Computed values

formula & space group & case & theory & remark & result \\
\hline
WFeCo4Al2 & R-3m & - & DFT (PBEsol) & - & degree of spin polarisation around E_F -24.43 %; maximum atom-resolved spin moment 2.781 Bohr magnetons \\
monoclinic C8H8I4 & P2_1/c & - & r²SCAN+D3(BJ) & - & volume 15.3 Å^3/atom \\
cubic AlFeRuZr & F-43m & - & TM & - & total magnetic moment per atom 0.18 μ_B/atom \\
InAl5P3Sb3 & P3m1 & +1.6% biaxial strain in the (0001) plane & PET-OMat-S (machine-learned potential) & - & ΔE vs. the undeformed cell 4.621 meV/atom; mean in-plane stress σ_∥ (positive = tensile) 1.748 GPa \\
trigonal MnTa2S2Se4 & P3m1 & moments aligned ferromagnetically & MS-B86bl & doubtful: it includes the strain energy of another functional's geometry & ΔH_f -0.59 eV atom⁻¹ \\
TaPd6Bi & P4/mmm & - & WC & - & density of electronic states g(E) within roughly 0.2 eV on either side of the Fermi level 0.655 states/eV per atom \\
tetragonal GaCr7 & I4/mmm & - & SevenNet-0 (machine-learned potential) & - & ΔH_f -0.03 eV atom⁻¹ \\
tetragonal RbClF & I4/mmm & - & TPSS & - & conduction-band effective mass 1.75 m_0 \\
cubic RhMoTi2 & Fm-3m & - & DFT (PBEsol) & - & ΔH_f -0.52 eV atom⁻¹ \\
triclinic Li2HSbS4 & P1 & - & hybrid DFT (HSE06) & - & calculated energy band gap 3.15 eV \\
Na3Mn2BiO6 & C2 & - & DFT (r2SCAN) & - & conduction-band effective mass 1.87 m_0 \\
monoclinic molybdenum diphosphide & C2/m & - & PBEsol+SOC & - & density of electronic states g(E) within roughly 0.2 eV on either side of the Fermi level 0.242 states/eV per atom \\